Simulation summary

transition-state theory on r2SCAN+rVV10 gives tricarbonyl(2,3-dimethylbutadiene)ruthenium adsorbed on a full inhibitor layer of acetylacetone (enol) (bound by Hacac → C5H7O2* + ½ H2; 2.7 per nm²), less one molecule per cell, on bare copper(111) (1.48 nm² of surface per supercell) (remark: not checked against measurements; the inhibitors move aside, over an unknown barrier; with estimated vibrations) an Arrhenius activation energy of molecular desorption at 250 °C of 0.92 eV, a log10 A (s⁻¹), molecular desorption, 250 °C of 18.4, a decadic logarithm of the molecular desorption rate constant in s⁻¹ at 150 °C of 7.4, a decadic logarithm of the molecular desorption rate constant in s⁻¹ at 250 °C of 9.6 and a decadic logarithm of the molecular desorption rate constant in s⁻¹ at 350 °C of 11.0.
RPBE ΔSCF on r2SCAN+rVV10 geometries gives a C atom (bonded to 2 H and 2 C, and to Mo of the surface) of intact adsorbed butanal on clean (110) surface of molybdenum (at a coverage of 0.89/nm²) (remark: not checked against measurements) a core-level C 1s binding-energy shift (relative to C bonded to 2 H and 2 C in gaseous butanal, 1.50 and 1.52 Å from its heavy neighbours, after adding the adsorbate-free surface's work function) of -1.53 eV.
r2SCAN+rVV10 predicts that the band of the torsion of OH bonded to Ga (mixed with the skeletal bend at Ga bonded to four O; the lower in wavenumber of 2 such; 3 modes per cell) on hydroxylated β-Ga₂O₃(010) slab carrying 5.8 bridging and 5.8 terminal OH groups per square nanometer (computational cell 1.4 nm² in area) (remark: such values missed their lab check in r2SCAN+rVV10; noisy force constants; less sure, as it couples to atoms that were held) has a harmonic frequency ω of the band's lowest-frequency mode of 411 cm^-1 and a harmonic wavenumber of the highest mode in the band of 441 cm^-1.
PBEsol ΔSCF on r2SCAN geometries gives the (Al(Hf) + Hᵢ) complex in monoclinic HfO₂ (P2₁/c) (charge -2, atom: O with 1 Al at 1.94 Å and 2 Hf at 2.01 to 2.06 Å, 1.9 Å from the defect) (remark: such values missed their lab check) an oxygen 1s core-electron binding energy minus its value at the same site in the defect-free lattice of -0.63 eV and a ΔEB(O 1s) relative to the perfect-crystal O site average of -0.87 eV.
LAK on r2SCAN geometries gives an O atom (bonded to 2 In, 1 Ga and 1 Zn at 1.89 to 2.43 Å) in amorphous InGaZnO4 (cooled at 3 K/ps) (defect-free, quenched sample 2) (remark: such values missed their lab check; a learned potential made the glass) a ¹⁷O quadrupolar coupling constant C_Q of 2.70 MHz.
binary-encounter-Bethe (BEB) theory on Hartree-Fock orbitals with an ωB97M-V threshold gives gaseous TiClBr (name: bromochlorotitanium) (remark: not checked against measurements; Hartree-Fock's electronic state may differ from DFT's) a total electron impact ionisation cross-section at 70 eV of 10.7 Å², a total electron impact ionisation cross-section at 100 eV of 10.2 Å², a total electron impact ionisation cross-section at 200 eV of 7.87 Å², a total electron impact ionisation cross-section at 500 eV of 4.55 Å² and a total electron impact ionisation cross-section at 1000 eV of 2.74 Å².
r2SCAN+rVV10 gives a 5-layer stack of BN in Ab Bc Ab Bc Ca stacking (sites lettered from the bottom, anions in capitals) (remark: not checked against measurements) a ΔV (electrostatic potential averaged over atomic sites, layer 2 − layer 1, counted from the bottom) of 139.0 mV, a transferred electron density Δn from layer 1 (lower) to layer 2 (upper) of -3.29 ×10¹² cm⁻², a ΔV (electrostatic potential averaged over atomic sites, layer 3 − layer 2, counted from the bottom) of -114.5 mV, a transferred electron density Δn from layer 2 (lower) to layer 3 (upper) of 3.26 ×10¹² cm⁻², a ΔV (electrostatic potential averaged over atomic sites, layer 4 − layer 3, counted from the bottom) of 118.5 mV and a transferred electron density Δn from layer 3 (lower) to layer 4 (upper) of -3.24 ×10¹² cm⁻².
optB88-vdW//rev-vdW-DF2 predicts that the reaction CH₃CH(CH₃)NCHCNC(CH₃)CH₃* + O* → CH₃CH(CH₃)NCHCNC(CH₂)CH₃* + OH* on the Ni(111) surface (remark: not checked against measurements) has a reaction energy for separately adsorbed reactants and products of 0.38 eV.
HSE06 gives a near-interface C dangling bond with three Si neighbours in SiO₂ on the polar 4H-SiC surfaces (0.8 Å into the 4H-SiC from interface 2, the C face, (000-1), of 4H-SiC against SiO2, total charge -1, reaction: C-H + H in a bond of the channel → bare C + H2) (remark: one path at one site in one model; the bonds that change differ from those named; an end point may not be fully relaxed; the path dips below its end; this method missed its lab check) an energy of the final state relative to the neutral dangling bond alone, H2 in the gas and an electron at the conduction edge of 4H-SiC of -1.24 eV.
r2SCAN+rVV10 predicts that the reaction O-H* + Hf(OtBu)4 → O-Hf(OtBu)3* + tBuOH (Hf(OtBu)4 = tetrakis(tert-butoxo)hafnium) at a full inhibitor layer of acetic acid (bound by AcOH + OH* → C2H3O2* + H2O; 3.4 per nm²) on amorphous SiO2 with 4.1 OH per nm² (1.45 nm² cell) (remark: not checked against measurements; one patch of a glass that a learned potential made; the slab has a lower form) has an adsorbed-product state energy with respect to the isolated reactants of -0.51 eV.
transition-state theory on r2SCAN+rVV10 gives the reaction HfCp(NMe2)3 → C11H22HfN3* + H* (by C-H scission; HfCp(NMe2)3 = (cyclopentadienyl)tris(dimethylamido)hafnium) at a full inhibitor layer of CF3COOH (bound by CF3COOH → C2OF3* + O* + ½ H2; 3.4 per nm²) on bare W(110) (1.48 nm² cell, gas at 10 Pa) (remark: not checked against measurements; the adsorbed precursor is ionized, so this holds only at about one per cell; with estimated vibrations) a log10 A (s⁻¹), reaction from the adsorbed state, 250 °C of 8.2 and a log10 of the rate constant from the adsorbed state in s⁻¹ at 250 °C of 11.0.
ωB97M-V//ωB97X-D3(BJ) gives the gas-phase ligand exchange TiF4 + SiH3N(CH3)2 → Ti(N(CH3)2)F3 + SiH3F an Eckart tunnelling factor κ at 100 °C for the highest TS of 1, an Eckart tunnelling factor κ at 200 °C for the highest TS of 1, an Eckart tunnelling factor κ at 300 °C for the highest TS of 1 and an Eckart tunnelling factor κ at 400 °C for the highest TS of 1.
r2SCAN ΔSCF on HSE06 geometries gives an O atom (bonded to 2 Si at 1.62 to 1.66 Å with an angle of 144°; 3.2 Å from the defect's centre; 1.7 Å into the amorphous SiO2 from the interface) at a Si dangling bond (backed by three Si, a model of the Pb1 centre) (charge -1; 0.3 Å into the Si from the interface) in a stack of SiO₂/Si(001) system with nitrogen incorporation (remark: atoms' shifts narrowly missed their lab check; one small model of the interface) an O 1s chemical shift relative to the same atom in the absence of the defect of -0.81 eV.
r2SCAN predicts that Rh (Fm-3m) (remark: not checked against measurements) has a bulk ballistic conductance per unit area along [10-1] at room temperature of 2.31 ×10¹⁵ S/m².
r2SCAN+rVV10//rev-vdW-DF2 predicts that the reaction Al(hfac)* → Al* + hfac* on Ru(0001) (hfac: hexafluoroacetylacetonate) (remark: the same calculation in rev-vdW-DF2 missed its lab check) has an Ea from the adsorbed reactant of 1.59 eV.
r2SCAN ΔSCF on r2SCAN+rVV10 geometries predicts that a surface Ni atom (bonded to 5 Si, and to Al of the adsorbate; 0.1 Å below the adsorbate-free surface's top heavy atom) beside intact adsorbed AlEt3 on clean NiSi(010) slab (Miller indices referred to the Pnma cell with b shortest) (at a coverage of 0.89/nm²) (remark: its lab check passed, but had no case like this; the thin slab distorts; the surface is metastable, as it has a lower form; at best metastable, as a reacted form is lower) has a Ni 2p3/2 CLS relative to the substrate component of -0.56 eV, an initial-state term of ΔEB(Ni 2p3/2) relative to the substrate line of -0.58 eV and a Ni 2p3/2 XPS shift due to final-state effects, measured from the substrate's own peak of 0.02 eV.
HSE06 + Boltzmann transport with a constant mean free path predicts that LuNi₂B₂C (I4/mmm) (r2SCAN-relaxed structure) (remark: not checked against measurements) has a [ρ(B) − ρ(0)]/ρ(0) (orbital, B ⊥ J, mean of three axes, Bλ = 100 T nm) of 1.2 %, a [ρ(B) − ρ(0)]/ρ(0) (orbital, B ⊥ J, mean of three axes, Bλ = 1000 T nm) of 28 %, an orbital Δρ/ρ (B ∥ I, three-axis average, Bℓ = 100 T nm) of 0.56 % and an orbital Δρ/ρ (B ∥ I, three-axis average, Bℓ = 1000 T nm) of 15 %.
r2SCAN on HSE06 geometries predicts that As on C's site in C (Fd-3m) (charge 0, spin 1/2, about C3v symmetry, nucleus: C with 3 C at 1.52 Å and 1 As at 1.79 Å, 1.79 Å from the atom with the most spin) (remark: the cell is far too small for this state) has an atomic spin population (Voronoi partitioning) of 0.025 electrons.
a collision-limit estimate on r2SCAN-D4//PBE0-D3(BJ) predicts that the gas-phase reaction Co(thd)3 → Co(thd)2 + thd (thd: 2,2,6,6-tetramethyl-3,5-heptanedionato) (remark: not checked against measurements; the functionals disagree widely) has a log10 of the upper limit to the high-pressure-limit rate constant (s⁻¹) at 200 °C of -7.4, a log10 of the upper limit to the high-pressure-limit rate constant (s⁻¹) at 300 °C of -2.0 and a log10 of the upper limit to the high-pressure-limit rate constant (s⁻¹) at 400 °C of 1.8.
r2SCAN gives an isolated 0.59 nm thick (001) slab of NbAs (I4₁md) (4 atomic planes, different top and bottom terminations (top: Nb), ordered array of 8.3 Cl adatoms per nm² on the upper surface) an adsorption height of Cl relative to the highest film atom of 1.86 angstrom and a shortest Cl–Nb adsorbate–substrate distance of 2.55 angstrom.
LAK on r2SCAN geometries predicts that InGaZnO4 (R3m) with Ti on 11.1% of the Ga sites (1.4×10²¹ cm⁻³) (crystal with Ga and Zn in separate layers, periodic array of neutral dopants, at the undoped r2SCAN lattice, no spin-orbit coupling) (remark: not checked against measurements) has a mean energy of the second-lowest Ti d level in the conduction band (above the valence band edge) of 3.78 eV, a bottom of the second-lowest Ti d level in the conduction band (above the valence band edge) of 3.53 eV, a top of the second-lowest Ti d level in the conduction band (above the valence band edge) of 4.20 eV, a filling of the second-lowest Ti d level in the conduction band of 0.0 % and a share on Ti of the second-lowest Ti d level in the conduction band of 74 %.
ωB97M-V//ωB97X-D3(BJ) predicts that the gas-phase dissociative electron attachment e⁻ + SiH2(iBu) → SiH(iBu)⁻ + H (remark: not checked against measurements) has a thermodynamic threshold energy at 0 K of 2.04 eV.
B3LYP-D4/C-PCM gives the fourth transition state in the aqueous cleavage of the Hf-O bond of Hf(OH)3-OHf(OH)3 (a cluster model of HfO2) by H2PO4⁻ (3 further explicit waters, etchant at 1 mol/L, a path on which the metal first binds the new group; at this point: Hf-O breaks) a length of the Hf–O bond to the leaving group of 3.245 angstrom and a magnitude of the imaginary vibrational frequency of 85 cm^-1.
HSE06 ΔSCF on r2SCAN+rVV10 geometries predicts that an O atom (bonded to N, and to Al of the surface) of intact adsorbed N2O on non-crystalline Al₂O₃ carrying 7.2 fluorine atoms per nm² of surface (at a coverage of 0.90/nm²) (remark: its lab check passed, but had no case like this; one small patch, and a learned potential made the glass; the surface is metastable, as it has a lower form) has an O 1s binding energy (referenced to the vacuum level of the adsorbate-free surface, calibrated to one measured line) of 542.74 eV and an O 1s CLS relative to the substrate component of 5.02 eV.